Simulation summary

Crystal; Symmetry; System; Theory; Result
As2BeGe; No. 160; germanium-site antimony, 1 of 7 replaced; PBEsol; mean density of states in a window of roughly ±0.4 eV centred on EF 0.126 states/eV per atom
As3PZr2; No. 6; neutral phosphorus vacancy (7-fold site), cell size N_atoms = 24; PBE; "average displacement of first-nearest-neighbor atoms away from the defect site 0.031 Å; maximum change in position of a host atom 0.112 Å"
GeO16PbSi4Sn2; No. 8; -; MACE-MPA-0 (machine-learned potential); "G_Hill 111.1 GPa; modulus of elasticity (Hill average) 279.6 GPa; highest Γ-point phonon frequency of the simulation cell 833.0 1/cm; energy of mixing ΔE_mix (reference states: SnGeSi2O8 and SnPbSi2O8, both in space group Pm) 12.88 meV per atom; Poisson's ratio νH in the Hill approximation 0.259; polycrystalline longitudinal sound velocity 7.513 km/s"
H4Li2Pd; No. 139; neutral hydrogen self-interstitial, 28 atoms per supercell, pure elements as reference; PBEsol; formation energy E_f 0.95 eV
YScInN3; Imm2; (010) surface, 4.7 Å film; PBE; "avg. NN distance rNN 2.256 Å; film thickness (nucleus to nucleus) 2.606 Å; minimum interatomic distance 2.153 Å"
MoNW(100) surface; No. 119; film thickness 8.5 Å; rSCAN; work function Φ 4.08 eV
rhombohedral Bi2Se3; No. 166; atomically thin sheet, 2-layer; PBEsol+D3(BJ); electron affinity 5.15 eV
GaIn3Se8Tl4; No. 111; -; r2SCAN; formation enthalpy -0.67 eV atom⁻¹